Computed values

* reaction Ta((CH3)3CN)(NH)* → Ta((CH3)3CNH)N* on N-terminated ε-TaN(10-11): harmonic transition-state theory on rev-vdW-DF2 (remark: this method missed its lab check on barriers) log10 k$_{fwd}$ (s⁻¹) at 200 °C -6.0, log10 k$_{fwd}$ (s⁻¹) at 300 °C -2.6, log10 k$_{fwd}$ (s⁻¹) at 400 °C -0.2, log10(k$_{rev}$/s⁻¹) at 300 °C -1.7
* the gas-phase dissociative ionization e⁻ + YCl3(CO) → YCl2(CO)⁺ + Cl + 2 e⁻: ωB97M-V//ωB97X-D3(BJ) (remark: not checked against measurements) thermodynamic threshold energy at 0 K 11.62 eV
* InGaZnO$_{4}$ (amorphous), Ga atom (neighbours O at 1.84, 1.85, 1.87 and 1.93 Å; nearest metal Ga at 2.72 Å; 4.49 Å from the defect) at an O vacancy (charge +1; the missing O was bonded to 1 In and 2 Ga; nearest metals Ga at 2.2 Å, In at 2.3 Å, Ga at 2.9 Å, In at 2.9 Å and Zn at 3.6 Å): r2SCAN (remark: not checked against measurements; a learned potential made the glass; this method's Ga and In couplings were 30 to 70% too small in two measured radicals; the isotropic part lacks core polarization; this form is never the stable one in HSE06) A$_{iso}$(⁶⁹Ga) 73.5 MHz, ⁶⁹Ga hyperfine tensor eigenvalue closest to zero 70.1 MHz, intermediate-magnitude principal value of the ⁶⁹Ga hyperfine tensor 70.4 MHz, principal ⁶⁹Ga hyperfine coupling constant of largest magnitude 80.0 MHz
* Ge, complex formed by a substitutional nitrogen impurity and an interstitial fluorine atom ($\mathrm{N_{Ge}}$–$\mathrm{F_{i}}$), global-minimum configuration found for each charge state: DD-r2SCAN relaxation volume ΔV$_{rel}$ of the 0 charge state -7.0 Å³, (dE_f/dε_∥)_min over orientations, (001) biaxial strain, tension positive, q = 0 33 meV/%, max. slope of formation energy vs. (001) biaxial tensile strain across orientational variants of the defect, charge 0 59 meV/%, lowest slope of formation energy vs. tensile strain among defect orientations, uniaxial stress along [110], charge 0 -73 meV/%, highest slope of formation energy vs. tensile strain among defect orientations, uniaxial stress along [110], charge 0 105 meV/%
* Ta_6 on single-layer MoS$_{2}$, lowest-lying isomer found, unreacted with the support: r2SCAN+rVV10 (remark: this method missed its lab check; rests on an intact structure that is metastable against reacting with the surface) cluster binding energy per atom vs. separated adatoms on the surface (positive = bound) 2.68 eV, adatom detachment energy (one atom, final state an isolated adatom) 3.99 eV, energy per atom relative to the bulk metal 2.54 eV, binding energy per atom relative to free atoms (positive = bound) 5.76 eV, energy cost of dividing into two surface-bound clusters with 3 and 3 atoms 3.86 eV
* reactant complex of the gas-phase reaction Mo(CO)5 + cyclo[NHSiH2NHSiH2] → MoH(cyclo[NSiH2NHSiH2])(CO)5, singlet; second reactant: a molecular model of a silazane ring of two Si; surface modeled: silicon nitride: ωB97M-V//ωB97X-D3(BJ) (remark: not checked against measurements; a structure keeps a stray imaginary mode) relative enthalpy ΔH at 298 K (isolated reactants taken as zero) -103.2 kJ/mol
* quartz (SiO$_{2}$) (space group P3$_{2}$21, trigonal), complex formed by a carbon-for-silicon substitution and a sulfur-for-oxygen substitution ($\mathrm{C_{Si}}$–$\mathrm{S_{O}}$), charge 0, C1 symmetry, local vibrational mode: the highest of 3, in a phonon gap: RPBE at r2SCAN's lattice (remark: its lab check passed, but had no case like this) harmonic wavenumber 950 cm^-1
* solid Co(tBu-amd)2, molecular crystal, space group Aea2, 2 formula units per primitive cell: r2SCAN-D4//rev-vdW-DF2 (remark: the same calculation in rev-vdW-DF2 missed its lab check on differences between like compounds; melting and decomposition are ignored; this method overstates metal-organics' vapor pressures, on average over tenfold; a very soft mode may overstate the entropy and pressure) base-10 logarithm of the vapor pressure in Pa at 25 °C 1.0, base-10 logarithm of the vapor pressure in Pa at 75 °C 3.7, base-10 logarithm of the vapor pressure in Pa at 125 °C 5.7, sublimation temperature at 1 Torr vapor pressure 317 K
* the gas-phase dissociative ionization e⁻ + ZrMeCl → ZrMe⁺ + Cl + 2 e⁻: B2GP-PLYP-D3(BJ)//ωB97X-D3(BJ) (remark: not checked against measurements; a ground state's spin is unsure) thermodynamic threshold energy at 0 K 11.34 eV
* Cu adatom on free-standing N-doped monovacancy graphene, with the 3 atoms around the C vacancy replaced by N: RPBE on r2SCAN+rVV10 geometries (remark: the same calculation in r2SCAN+rVV10 missed its lab check) adsorption energy at the most stable site, relative to the isolated atom (positive = bound) 2.51 eV, energy at the penetration transition state, referenced to the free atom -1.07 eV, energy at the most stable site relative to an adatom on the pristine sheet -2.61 eV, ΔE$_{TS}$ for passing through the sheet (ref. adatom on pristine sheet) -1.17 eV
* CH3CHO adsorbed on W(110): rev-vdW-DF2 (remark: this method missed its lab check) E$_{ads}$ (negative if bound) -2.22 eV, formation energy relative to CH$_{4}$(g), H$_{2}$O(g) and H$_{2}$(g) 0.33 eV
* pair of neutral N and Tl atoms in vacuum, lowest electronic state found, unrestricted calculation: scalar-relativistic r2SCAN N↑ − N↓ at 1.8 Å separation 2, N↑ − N↓ at 2 Å separation 2